DFT-r2SCAN gives La<sub>4</sub>PNS<sub>2</sub> (P2/m, No. 10) a real part ε<sub>1</sub> of the complex permittivity for 633 nm light of 2.7 and an imaginary part of the dielectric function at 633 nm of 0.90.
r²SCAN+rVV10 predicts that Sn-119 Mossbauer data on SnLa<sub>4</sub>AsS<sub>2</sub> (P2/m, No. 10) has an isomer shift at Sn nuclei (CaSnO<sub>3</sub> or SnO<sub>2</sub> standard) of 2.04 mm/s, a tin quadrupole splitting Δ of 0.11 mm/s, a Sn-site V<sub>zz</sub> of -1.23 ×10²¹ V/m² and an EFG asymmetry parameter η at the Sn site of 0.73.
DFT-r2SCAN predicts that LaCa<sub>5</sub> (P4/mmm, No. 123) has an optical reflectivity R at 450 nm of 59 %, an optical reflectivity R at 550 nm of 68 %, an optical reflectivity R at 633 nm of 72 % and an optical reflectivity R at 650 nm of 72 %.
r²SCAN+U gives Bi2NiCoO6 (P21/c) a Bi-site V<sub>zz</sub> of -13.9 ×10²¹ V/m², an EFG asymmetry parameter η at the Bi site of 0.43, a modulus of the bismuth nuclear quadrupole coupling e²Qq/h of 141 MHz, a Bi NQR frequency ν<sub>NQR</sub> (highest line) of 23.2 MHz, a Ni-site V<sub>zz</sub> of -1.37 ×10²¹ V/m² and an EFG asymmetry parameter η at the Ni site of 0.48.
DFT-r2SCAN predicts that Pd<sub>2</sub>Mg<sub>3</sub>Y<sub>2</sub> (C2/m, No. 12) has an elastic stiffness C11 of 106 GPa, an elastic stiffness C12 of 57.3 GPa, an elastic stiffness C13 of 42.1 GPa, an elastic stiffness C22 of 95.4 GPa, an elastic stiffness C23 of 55.9 GPa and an elastic stiffness C33 of 103 GPa.
DFT-HSE06 gives UTl<sub>2</sub>Br<sub>5</sub>Cl (I4mm, No. 107) a theoretical band gap of 3.08 eV.
DFT-r2SCAN predicts that La<sub>6</sub>Ge<sub>2</sub>VS<sub>14</sub> (P3, No. 143) has a bulk modulus B of 64 GPa.
DFT-r2SCAN predicts that SnZn<sub>4</sub>Au<sub>4</sub> (I4/m, No. 87) has a per-atom electron population of the occupied Au(5d) states of 9.8, a DOS-weighted average of E − E<sub>F</sub> over occupied Au 5d states of -4.88 eV, a per-atom electron population of the occupied Zn(3d) states of 10, a DOS-weighted average of E − E<sub>F</sub> over occupied Zn 3d states of -7.85 eV, a per-atom electron population of the occupied Sn(5s) states of 1.9 and a DOS-weighted average of E − E<sub>F</sub> over occupied Sn 5s states of -6.89 eV.
DFT-r2SCAN predicts that In<sub>3</sub>MgY<sub>5</sub> (P6<sub>3</sub>/mcm, No. 193) has a rigidity modulus of 37.8 GPa, an elastic modulus (E) of 92.8 GPa, a Poisson's ratio σ of 0.23, a crystallographic density D<sub>x</sub> of 5.44 g/cm3, a bulk modulus of 56.6 GPa and an elastic anisotropy index Aᵁ of 0.08.
r²SCAN+U+rVV10 gives MnTl<sub>2</sub>Br<sub>4</sub> (P2<sub>1</sub>/m, No. 11) a V/N of 32.9 Å³ per atom.
DFT-HSE06 gives FrCmPo2 (R-3m) a theoretical band gap of 1.72 eV.
DFT-r2SCAN gives AuSc<sub>4</sub>C<sub>2</sub>Sb (P-6m2, No. 187) an E<sub>form</sub> of -0.79 eV atom⁻¹.